Relaxed structures from a DFT study of Ge on Ga's site at the threading edge (a-type) dislocation in GaN (P63mc)

They can include metastable forms and reference structures, such as a clean host or a free molecule. Learned potentials proposed many of the starting structures, and made any amorphous part.

The defect in the dipole's cell (Ga339GeN340, charge -1), relaxed in r2SCAN:
680
Lattice="27.1075 0 -0.0001 1.6682 27.6389 -0.0003 0 0 10.3674" pbc="T T T"
Ga 20.601 22.18 0.039
Ga 19.327 25.133 0.001
N 21.281 19.442 1.813
N 18.036 8.444 1.942
N 21.16 8.384 1.942
N 24.292 8.412 1.942
N 27.403 8.531 1.941
N 14.946 8.586 1.94
N 3.332 8.748 1.933
N 11.93 8.8 1.93
N 6.158 9.154 1.886
N 9.115 9.188 1.881
N 19.644 11.2 1.933
N 22.705 11.172 1.933
N 16.611 11.338 1.934
N 25.757 11.262 1.933
N 1.652 11.47 1.933
N 13.621 11.545 1.932
N 4.585 11.781 1.919
N 10.688 11.823 1.917
N 7.633 11.923 1.913
N 21.183 13.947 1.921
N 24.214 13.984 1.921
N 18.175 14.082 1.925
N 27.2 14.197 1.93
N 15.198 14.304 1.932
N 3.057 14.467 1.929
N 12.223 14.524 1.928
N 6.097 14.628 1.927
N 9.178 14.645 1.927
N 22.706 16.665 1.897
N 19.712 16.789 1.912
N 25.662 16.903 1.922
N 16.762 17.062 1.929
N 1.519 17.181 1.931
N 4.557 17.348 1.933
N 13.768 17.257 1.931
N 7.639 17.414 1.934
N 10.723 17.382 1.934
N 24.091 19.566 1.89
N 18.396 19.806 1.913
N 27.011 19.886 1.925
N 15.388 19.984 1.93
N 2.96 20.059 1.935
N 12.315 20.112 1.937
N 6.07 20.153 1.939
N 9.199 20.171 1.94
N 20.533 22.418 1.926
N 24.986 22.485 1.937
N 17.297 22.616 1.949
N 28.253 22.695 1.942
N 4.385 22.834 1.946
N 14.06 22.79 1.946
N 7.615 22.902 1.947
N 10.838 22.887 1.947
N 19.447 0.142 1.964
N 22.795 0.144 1.962
N 16.049 0.309 1.96
N 26.215 0.323 1.958
N 2.519 0.515 1.958
N 12.656 0.505 1.96
N 5.914 0.682 1.964
N 9.271 0.682 1.964
N 17.821 2.918 1.958
N 21.129 2.867 1.956
N 24.446 2.912 1.957
N 0.719 3.063 1.957
N 14.46 3.072 1.958
N 4.139 3.26 1.962
N 11.056 3.275 1.963
N 7.6 3.459 1.976
N 19.519 5.625 1.952
N 22.767 5.616 1.951
N 16.258 5.713 1.954
N 26.04 5.686 1.953
N 2.262 5.845 1.957
N 12.945 5.88 1.957
N 5.682 6.116 1.969
N 9.533 6.155 1.968
N 22.791 24.969 1.974
N 19.285 25.188 1.962
N 26.293 25.221 1.958
N 2.59 25.425 1.953
N 15.895 25.385 1.955
N 5.938 25.573 1.955
N 9.248 25.622 1.956
N 12.554 25.555 1.955
Ga 22.659 18.471 2.52
Ga 19.784 18.638 2.516
Ga 18.919 21.607 2.533
Ga 19.466 1.994 2.585
Ga 22.788 1.998 2.584
Ga 16.107 2.142 2.586
Ga 26.166 2.157 2.587
Ga 2.467 2.348 2.59
Ga 12.719 2.342 2.59
Ga 5.899 2.536 2.593
Ga 9.301 2.537 2.593
Ga 21.139 4.71 2.585
Ga 17.869 4.761 2.585
Ga 24.415 4.755 2.585
Ga 0.632 4.894 2.587
Ga 14.562 4.906 2.586
Ga 4.027 5.09 2.593
Ga 11.179 5.11 2.591
Ga 7.595 5.319 2.63
Ga 19.579 7.467 2.586
Ga 22.734 7.457 2.586
Ga 25.887 7.524 2.587
Ga 16.441 7.552 2.587
Ga 1.901 7.665 2.589
Ga 13.346 7.701 2.588
Ga 4.929 7.876 2.59
Ga 10.341 7.91 2.588
Ga 21.167 10.221 2.585
Ga 24.256 10.248 2.586
Ga 18.088 10.284 2.585
Ga 15.05 10.429 2.585
Ga 27.321 10.368 2.587
Ga 3.223 10.585 2.584
Ga 12.057 10.639 2.582
Ga 6.142 10.946 2.584
Ga 9.14 10.973 2.582
Ga 19.645 13.031 2.579
Ga 22.706 12.999 2.579
Ga 25.759 13.091 2.582
Ga 16.627 13.178 2.581
Ga 1.652 13.309 2.583
Ga 13.645 13.39 2.581
Ga 4.617 13.593 2.585
Ga 10.673 13.633 2.584
Ga 7.642 13.72 2.585
Ga 21.178 15.764 2.569
Ga 24.231 15.797 2.574
Ga 18.172 15.916 2.572
Ga 27.218 16.029 2.581
Ga 15.21 16.151 2.579
Ga 3.081 16.294 2.584
Ga 6.113 16.445 2.586
Ga 12.217 16.351 2.584
Ga 9.176 16.462 2.586
Ga 25.636 18.718 2.58
Ga 16.849 18.912 2.575
Ga 1.48 19.015 2.582
Ga 13.823 19.093 2.581
Ga 4.538 19.176 2.584
Ga 7.64 19.241 2.585
Ga 10.746 19.211 2.584
Ga 26.715 21.698 2.578
Ga 15.641 21.809 2.569
Ga 2.805 21.883 2.58
Ga 12.428 21.943 2.58
Ga 6.018 21.983 2.582
Ga 9.224 22.003 2.583
Ga 20.943 24.131 2.555
Ga 24.613 24.288 2.585
Ga 17.542 24.432 2.57
Ga 28.049 24.513 2.581
Ga 14.188 24.619 2.579
Ga 4.298 24.664 2.582
Ga 7.604 24.737 2.584
Ga 10.887 24.722 2.583
Ga 22.777 26.853 2.581
Ga 19.375 27.008 2.578
Ga 26.212 27.054 2.584
Ga 15.98 27.214 2.584
Ga 2.522 27.253 2.586
Ga 5.915 27.413 2.586
Ga 12.6 27.395 2.585
Ga 9.261 27.466 2.587
Ga 7.646 8.439 2.712
Ga 23.727 21.243 2.67
N 22.71 18.428 4.442
N 16.106 2.174 4.55
N 26.17 2.191 4.548
N 21.141 4.726 4.544
N 17.871 4.779 4.545
N 24.416 4.774 4.544
N 0.628 4.919 4.545
N 14.567 4.926 4.546
N 16.45 7.547 4.532
N 19.581 7.466 4.534
N 22.733 7.457 4.534
N 25.882 7.524 4.533
N 1.885 7.658 4.528
N 13.367 7.689 4.527
N 4.899 7.853 4.519
N 10.379 7.883 4.516
N 7.651 8.148 4.505
N 21.166 10.209 4.527
N 24.261 10.236 4.528
N 18.084 10.268 4.528
N 15.044 10.408 4.527
N 27.329 10.352 4.527
N 3.235 10.566 4.524
N 12.05 10.618 4.522
N 6.159 10.902 4.501
N 9.128 10.932 4.498
N 19.637 13.009 4.519
N 22.712 12.981 4.519
N 25.776 13.072 4.521
N 16.612 13.154 4.522
N 1.673 13.286 4.524
N 13.628 13.364 4.524
N 4.636 13.568 4.517
N 10.658 13.608 4.516
N 7.644 13.698 4.513
N 21.177 15.736 4.506
N 24.25 15.775 4.508
N 18.154 15.886 4.511
N 27.235 16.008 4.519
N 15.195 16.123 4.522
N 3.098 16.273 4.523
N 12.203 16.329 4.524
N 6.121 16.429 4.523
N 9.171 16.446 4.523
N 19.739 18.584 4.453
N 25.63 18.708 4.508
N 16.84 18.883 4.518
N 1.482 18.998 4.525
N 13.817 19.074 4.527
N 4.54 19.166 4.529
N 7.639 19.232 4.53
N 10.742 19.2 4.53
N 23.545 21.323 4.515
N 18.871 21.587 4.516
N 26.689 21.703 4.534
N 15.636 21.804 4.533
N 2.8 21.887 4.537
N 12.427 21.943 4.538
N 6.016 21.987 4.538
N 9.223 22.005 4.539
N 20.976 24.233 4.541
N 17.54 24.465 4.546
N 28.047 24.537 4.546
N 14.186 24.639 4.545
N 4.297 24.684 4.545
N 10.886 24.737 4.545
N 7.603 24.753 4.545
N 19.377 27.056 4.55
N 26.217 27.093 4.549
N 2.525 27.287 4.549
N 19.465 2.023 4.551
N 22.794 2.027 4.55
N 2.469 2.383 4.553
N 12.717 2.374 4.554
N 5.9 2.56 4.562
N 9.298 2.56 4.563
N 4.023 5.119 4.555
N 11.183 5.135 4.555
N 7.598 5.33 4.588
N 24.617 24.321 4.553
N 22.784 26.893 4.559
N 15.976 27.249 4.55
N 5.917 27.439 4.552
N 12.596 27.42 4.552
N 9.26 27.487 4.552
Ga 24.043 19.593 5.141
Ga 24.922 22.478 5.146
Ga 19.443 0.166 5.178
Ga 22.794 0.171 5.176
Ga 16.051 0.334 5.182
Ga 26.213 0.356 5.178
Ga 2.518 0.547 5.179
Ga 12.659 0.531 5.179
Ga 5.915 0.702 5.179
Ga 9.275 0.699 5.179
Ga 17.819 2.938 5.176
Ga 21.129 2.884 5.176
Ga 24.447 2.935 5.176
Ga 0.717 3.093 5.177
Ga 14.464 3.096 5.177
Ga 4.139 3.293 5.178
Ga 11.059 3.304 5.177
Ga 7.603 3.467 5.179
Ga 19.521 5.632 5.175
Ga 22.766 5.625 5.175
Ga 16.264 5.721 5.173
Ga 26.035 5.698 5.173
Ga 2.255 5.858 5.17
Ga 12.955 5.889 5.168
Ga 5.685 6.141 5.166
Ga 9.532 6.184 5.164
Ga 18.038 8.437 5.176
Ga 21.159 8.38 5.176
Ga 24.29 8.407 5.177
Ga 27.399 8.521 5.178
Ga 14.953 8.572 5.176
Ga 3.326 8.729 5.177
Ga 11.942 8.778 5.175
Ga 6.193 9.099 5.157
Ga 9.089 9.134 5.153
Ga 19.64 11.19 5.176
Ga 22.706 11.163 5.176
Ga 16.606 11.323 5.175
Ga 25.763 11.25 5.177
Ga 1.663 11.452 5.175
Ga 13.615 11.524 5.173
Ga 4.607 11.754 5.171
Ga 10.673 11.796 5.17
Ga 7.636 11.899 5.169
Ga 21.18 13.936 5.173
Ga 24.22 13.972 5.177
Ga 18.166 14.068 5.174
Ga 27.214 14.18 5.174
Ga 15.188 14.283 5.172
Ga 3.076 14.446 5.175
Ga 12.211 14.503 5.175
Ga 6.107 14.612 5.175
Ga 9.175 14.63 5.175
Ga 22.707 16.661 5.17
Ga 19.704 16.774 5.166
Ga 25.666 16.894 5.168
Ga 16.758 17.044 5.169
Ga 1.529 17.163 5.175
Ga 13.764 17.239 5.176
Ga 4.564 17.336 5.177
Ga 7.642 17.405 5.177
Ga 10.721 17.37 5.177
Ga 18.429 19.777 5.17
Ga 26.992 19.875 5.172
Ga 15.405 19.971 5.176
Ga 2.952 20.051 5.177
Ga 12.323 20.105 5.177
Ga 6.069 20.15 5.178
Ga 9.202 20.168 5.178
Ga 17.309 22.626 5.173
Ga 28.231 22.702 5.167
Ga 4.379 22.845 5.175
Ga 14.076 22.795 5.174
Ga 7.617 22.91 5.177
Ga 10.846 22.893 5.176
Ga 22.781 25.006 5.186
Ga 19.289 25.223 5.192
Ga 26.281 25.253 5.178
Ga 15.906 25.405 5.177
Ga 2.583 25.452 5.177
Ga 5.938 25.593 5.177
Ga 9.251 25.637 5.178
Ga 12.561 25.57 5.177
Ga 21.269 19.25 5.276
Ga 20.401 22.536 5.276
N 19.446 0.141 7.147
N 22.795 0.144 7.147
N 16.049 0.309 7.146
N 26.216 0.324 7.141
N 2.519 0.515 7.142
N 12.655 0.506 7.143
N 5.914 0.683 7.147
N 9.271 0.682 7.148
N 17.821 2.918 7.142
N 21.129 2.868 7.14
N 24.446 2.912 7.141
N 0.719 3.063 7.141
N 14.461 3.072 7.143
N 4.139 3.26 7.146
N 11.056 3.275 7.147
N 19.519 5.626 7.136
N 22.767 5.616 7.135
N 16.259 5.713 7.138
N 26.039 5.687 7.137
N 2.262 5.845 7.141
N 12.946 5.88 7.141
N 18.036 8.446 7.126
N 21.16 8.386 7.126
N 24.291 8.413 7.126
N 27.402 8.532 7.125
N 14.946 8.587 7.125
N 3.332 8.748 7.117
N 11.93 8.8 7.114
N 6.158 9.154 7.07
N 9.115 9.189 7.065
N 19.645 11.204 7.117
N 22.704 11.177 7.117
N 16.613 11.341 7.118
N 25.755 11.267 7.118
N 1.652 11.47 7.116
N 13.621 11.545 7.116
N 4.584 11.781 7.103
N 10.689 11.823 7.1
N 7.633 11.923 7.096
N 21.184 13.957 7.105
N 24.209 13.995 7.109
N 18.178 14.091 7.111
N 27.199 14.197 7.112
N 15.199 14.303 7.114
N 3.057 14.467 7.113
N 12.223 14.524 7.112
N 6.097 14.628 7.111
N 9.178 14.644 7.11
N 22.7 16.705 7.094
N 19.715 16.818 7.096
N 25.662 16.901 7.101
N 16.761 17.06 7.108
N 1.518 17.18 7.115
N 4.557 17.348 7.117
N 13.769 17.256 7.116
N 7.639 17.414 7.118
N 10.723 17.382 7.117
N 21.271 19.533 7.062
N 24.091 19.559 7.06
N 18.392 19.801 7.096
N 27.012 19.888 7.112
N 15.385 19.986 7.114
N 2.961 20.059 7.119
N 12.314 20.112 7.121
N 6.07 20.153 7.123
N 9.199 20.171 7.123
N 20.481 22.442 7.101
N 25.006 22.495 7.098
N 17.285 22.619 7.118
N 28.26 22.698 7.12
N 4.387 22.835 7.128
N 14.057 22.791 7.127
N 7.616 22.902 7.13
N 10.837 22.887 7.13
N 26.296 25.224 7.141
N 2.591 25.426 7.136
N 15.894 25.386 7.138
N 5.939 25.574 7.138
N 9.248 25.622 7.139
N 12.553 25.555 7.138
N 7.6 3.46 7.16
N 5.682 6.117 7.153
N 9.533 6.155 7.152
N 22.794 24.967 7.159
N 19.287 25.193 7.153
Ga 19.466 1.993 7.77
Ga 22.788 1.998 7.769
Ga 16.108 2.142 7.773
Ga 26.167 2.157 7.771
Ga 2.467 2.349 7.774
Ga 12.719 2.342 7.774
Ga 5.899 2.536 7.777
Ga 9.301 2.537 7.777
Ga 21.139 4.711 7.77
Ga 17.869 4.762 7.77
Ga 24.415 4.755 7.769
Ga 0.632 4.895 7.771
Ga 14.562 4.906 7.77
Ga 4.027 5.091 7.777
Ga 11.179 5.11 7.775
Ga 7.595 5.319 7.814
Ga 19.579 7.468 7.77
Ga 22.733 7.458 7.771
Ga 25.886 7.525 7.771
Ga 16.442 7.553 7.771
Ga 1.9 7.666 7.773
Ga 13.346 7.702 7.772
Ga 4.929 7.876 7.774
Ga 10.341 7.91 7.771
Ga 21.167 10.223 7.769
Ga 24.254 10.25 7.77
Ga 18.09 10.286 7.77
Ga 15.051 10.431 7.769
Ga 27.319 10.37 7.771
Ga 3.222 10.585 7.768
Ga 12.058 10.639 7.766
Ga 6.142 10.946 7.767
Ga 9.14 10.973 7.766
Ga 19.647 13.036 7.766
Ga 22.704 13.004 7.766
Ga 25.755 13.097 7.768
Ga 16.63 13.182 7.766
Ga 1.651 13.308 7.766
Ga 13.645 13.389 7.765
Ga 4.616 13.593 7.769
Ga 10.673 13.632 7.768
Ga 7.642 13.72 7.768
Ga 21.176 15.777 7.755
Ga 24.223 15.812 7.765
Ga 18.178 15.927 7.762
Ga 27.217 16.027 7.764
Ga 15.211 16.149 7.763
Ga 3.081 16.294 7.768
Ga 6.113 16.445 7.77
Ga 12.217 16.351 7.768
Ga 9.176 16.462 7.77
Ga 22.654 18.516 7.758
Ga 19.778 18.664 7.758
Ga 25.638 18.713 7.759
Ga 16.84 18.907 7.756
Ga 1.482 19.015 7.766
Ga 13.82 19.092 7.766
Ga 4.538 19.176 7.768
Ga 7.64 19.241 7.769
Ga 10.745 19.211 7.768
Ga 18.874 21.598 7.752
Ga 26.731 21.704 7.762
Ga 15.633 21.811 7.76
Ga 2.809 21.884 7.763
Ga 12.426 21.943 7.764
Ga 6.019 21.983 7.765
Ga 9.224 22.003 7.766
Ga 20.956 24.134 7.794
Ga 24.622 24.287 7.771
Ga 17.538 24.432 7.761
Ga 28.053 24.514 7.765
Ga 14.187 24.62 7.764
Ga 4.299 24.664 7.766
Ga 7.604 24.737 7.767
Ga 10.887 24.722 7.767
Ga 22.778 26.853 7.77
Ga 19.376 27.009 7.778
Ga 26.213 27.055 7.768
Ga 15.979 27.214 7.77
Ga 2.523 27.254 7.769
Ga 5.915 27.413 7.77
Ga 12.6 27.395 7.769
Ga 9.26 27.466 7.77
Ga 7.646 8.439 7.895
Ga 23.809 21.235 7.86
N 19.465 2.014 9.736
N 22.792 2.023 9.735
N 16.111 2.161 9.735
N 26.17 2.193 9.732
N 2.469 2.384 9.736
N 12.718 2.373 9.737
N 5.9 2.561 9.746
N 9.299 2.561 9.746
N 21.14 4.724 9.728
N 17.872 4.775 9.729
N 24.415 4.773 9.728
N 0.628 4.92 9.729
N 14.57 4.922 9.73
N 4.023 5.12 9.739
N 11.184 5.135 9.739
N 16.451 7.547 9.716
N 19.582 7.466 9.718
N 22.733 7.458 9.718
N 25.881 7.525 9.717
N 1.884 7.66 9.712
N 13.368 7.688 9.711
N 4.898 7.853 9.702
N 10.379 7.882 9.699
N 7.651 8.148 9.689
N 21.167 10.212 9.711
N 24.259 10.239 9.712
N 18.086 10.27 9.711
N 15.046 10.41 9.711
N 27.325 10.357 9.711
N 3.234 10.566 9.707
N 12.05 10.617 9.706
N 6.159 10.902 9.685
N 9.128 10.931 9.682
N 19.641 13.016 9.703
N 22.709 12.989 9.703
N 25.765 13.085 9.706
N 16.618 13.159 9.706
N 1.67 13.286 9.707
N 13.629 13.363 9.707
N 4.635 13.567 9.701
N 10.659 13.607 9.7
N 7.644 13.698 9.696
N 21.174 15.753 9.684
N 24.218 15.814 9.695
N 18.172 15.905 9.698
N 27.23 16.006 9.703
N 15.195 16.119 9.706
N 3.096 16.272 9.707
N 12.203 16.328 9.707
N 6.12 16.428 9.707
N 9.171 16.445 9.707
N 22.617 18.537 9.686
N 19.785 18.63 9.695
N 25.627 18.7 9.688
N 16.826 18.869 9.697
N 1.483 18.996 9.709
N 13.811 19.072 9.711
N 4.541 19.164 9.713
N 7.639 19.232 9.714
N 10.74 19.199 9.714
N 23.686 21.33 9.683
N 18.768 21.591 9.699
N 26.732 21.708 9.719
N 15.61 21.807 9.72
N 2.814 21.887 9.72
N 12.418 21.943 9.721
N 6.02 21.987 9.722
N 9.222 22.005 9.722
N 24.636 24.325 9.738
N 17.534 24.464 9.729
N 28.055 24.54 9.73
N 14.183 24.64 9.729
N 4.3 24.685 9.729
N 10.885 24.738 9.729
N 7.604 24.753 9.729
N 22.783 26.875 9.745
N 19.389 27.011 9.744
N 26.22 27.097 9.733
N 15.976 27.248 9.734
N 2.527 27.29 9.732
N 5.918 27.441 9.735
N 12.596 27.422 9.736
N 9.26 27.488 9.736
N 7.598 5.33 9.772
N 21.002 24.116 9.754
Ga 5.685 6.141 10.35
Ga 9.533 6.183 10.348
Ga 6.193 9.099 10.341
Ga 9.089 9.133 10.337
Ga 24.061 19.601 10.34
Ga 18.396 19.789 10.343
Ga 24.986 22.495 10.345
Ga 19.442 0.15 10.361
Ga 22.791 0.163 10.359
Ga 16.063 0.311 10.363
Ga 26.214 0.358 10.362
Ga 2.519 0.548 10.363
Ga 12.661 0.53 10.362
Ga 5.915 0.703 10.363
Ga 9.275 0.699 10.362
Ga 17.821 2.932 10.36
Ga 21.127 2.88 10.359
Ga 24.445 2.934 10.359
Ga 0.718 3.094 10.361
Ga 14.468 3.089 10.36
Ga 4.139 3.294 10.361
Ga 11.06 3.304 10.36
Ga 7.603 3.468 10.363
Ga 19.521 5.632 10.358
Ga 22.765 5.624 10.358
Ga 16.265 5.719 10.356
Ga 26.034 5.699 10.357
Ga 2.254 5.859 10.354
Ga 12.957 5.886 10.351
Ga 18.039 8.439 10.36
Ga 21.159 8.382 10.36
Ga 24.289 8.41 10.36
Ga 27.397 8.523 10.361
Ga 14.954 8.572 10.36
Ga 3.326 8.729 10.361
Ga 11.943 8.777 10.358
Ga 19.641 11.195 10.359
Ga 22.705 11.17 10.359
Ga 16.608 11.326 10.358
Ga 25.759 11.259 10.36
Ga 1.662 11.452 10.359
Ga 13.616 11.523 10.357
Ga 4.606 11.754 10.355
Ga 10.673 11.795 10.354
Ga 7.636 11.899 10.353
Ga 21.18 13.953 10.355
Ga 24.208 13.998 10.356
Ga 18.172 14.082 10.355
Ga 27.211 14.18 10.359
Ga 15.188 14.282 10.356
Ga 3.075 14.446 10.359
Ga 12.211 14.502 10.358
Ga 6.106 14.612 10.359
Ga 9.175 14.629 10.358
Ga 22.667 16.735 10.351
Ga 19.728 16.821 10.355
Ga 25.661 16.893 10.356
Ga 16.76 17.039 10.355
Ga 1.526 17.161 10.358
Ga 13.765 17.238 10.358
Ga 4.564 17.335 10.361
Ga 7.641 17.404 10.361
Ga 10.721 17.369 10.361
Ge 21.244 19.72 10.359
Ga 26.994 19.874 10.351
Ga 15.399 19.972 10.356
Ga 2.954 20.051 10.36
Ga 6.069 20.15 10.362
Ga 12.32 20.105 10.361
Ga 9.201 20.168 10.362
Ga 17.3 22.628 10.36
Ga 28.256 22.707 10.355
Ga 4.386 22.845 10.36
Ga 14.066 22.796 10.358
Ga 7.617 22.911 10.361
Ga 10.842 22.894 10.36
Ga 22.772 24.97 10.364
Ga 26.289 25.259 10.361
Ga 15.91 25.404 10.36
Ga 2.588 25.455 10.361
Ga 5.939 25.595 10.361
Ga 9.251 25.638 10.361
Ga 12.56 25.571 10.36
